DFT results

threefold-coordinated Si atom with one dangling bond and three Si neighbours, near the interface between HfSiO4 and Si(001), 0.5 Å into the Si from interface 2, the lower (001) face of Si against HfSiO4, total charge +1, reaction: Si-H + H in a bond of the channel → bare Si + H2 by hybrid DFT (HSE06) (remark: one path at one site in one model; the H2 is bound to the site; this method missed its lab check) -> energy of the initial state with respect to a lone neutral dangling bond, a free H2 molecule and a hole at the Si VBM -0.37 eV, E(TS) w.r.t. isolated neutral DB + gas-phase H2 + hole at E_VBM(Si) 0.37 eV, final-state energy relative to the isolated neutral dangling bond, gas-phase H2 and a hole at the Si VBM -0.18 eV
SiO2/Si(001) (model 2), Si dangling bond (backed by three Si, a model of the Pb1 centre) near the interface, 1.1 Å into the Si from interface 2, total charge +1, reaction: Si-H + H on an anion → bare Si + H2 by hybrid DFT (HSE06) (remark: one path at one site in one model; the H2 is bound to the site; this method missed its lab check) -> energy of the initial state with respect to a lone neutral dangling bond, a free H2 molecule and a hole at the Si VBM -0.14 eV, E(TS) w.r.t. isolated neutral DB + gas-phase H2 + hole at E_VBM(Si) 0.49 eV, final-state energy relative to the isolated neutral dangling bond, gas-phase H2 and a hole at the Si VBM 0.13 eV
threefold-coordinated Si atom with one dangling bond and three Si neighbours, near the interface between HfO2 and Si(001), 0.7 Å into the Si from interface 2, the lower (001) face of Si against HfO2, total charge +1, reaction: Si-H + H on an anion → bare Si + H2 by hybrid DFT (HSE06) (remark: one path at one site in one model; may include a change elsewhere in the stack; this method missed its lab check) -> energy of the initial state with respect to a lone neutral dangling bond, a free H2 molecule and a hole at the Si VBM -1.76 eV, E(TS) w.r.t. isolated neutral DB + gas-phase H2 + hole at E_VBM(Si) 0.17 eV, final-state energy relative to the isolated neutral dangling bond, gas-phase H2 and a hole at the Si VBM 0.06 eV
a Si dangling bond (backed by three Si) near the interface of Si2N2O on Si(001), 1.0 Å into the Si from interface 2, total charge +1, reaction: Si-H + H in a bond of the channel → bare Si + H2 by HISS (remark: one path at one site in one model; the H2 is bound to the site; the reactants have a lower arrangement; the same calculation in HSE06 missed its lab check) -> energy of the initial state with respect to a lone neutral dangling bond, a free H2 molecule and a hole at the Si VBM -0.56 eV
Si4O5N2 on Si(001), Si dangling bond (backed by three Si, a centre of the Pb family) near the interface, 0.9 Å into the Si from interface 1, total charge +1, reaction: among the atoms of Si-H + H in a bond of the channel, a step that breaks Si-H and Si-H and forms Si-Si and H-H by hybrid DFT (HSE06) (remark: one path at one site in one model; the H2 is bound to the site; this method missed its lab check) -> energy of the initial state with respect to a lone neutral dangling bond, a free H2 molecule and a hole at the Si VBM -0.61 eV